Compound; Case; Method; Remark; ω_harm (intensity-weighted mean) [cm-1]; Harmonic wavenumber after deuteration (H → D) [cm-1]
alpha-cristobalite SiO2 (101) surface carrying 4.9 × 10¹⁴ single silanols/cm²; "band of the rock of CH3 bonded to Si (mixed with the antisymmetric Si-C stretch of CH3 bonded to Si; the 2nd highest in wavenumber of 3 such; 2 modes per cell) at the reacting site before the step O-SiMe3* + Si2Cl6 → O-Si(SiCl3)Cl2* + SiMe3Cl (earlier: SiMe3(NMe2) binds at O-H and loses NMe2 as HNMe2; SiCl3 = trichlorosilyl), 1.6 nm² supercell"; r2SCAN+rVV10; such values missed their lab check in r2SCAN+rVV10; 763; 622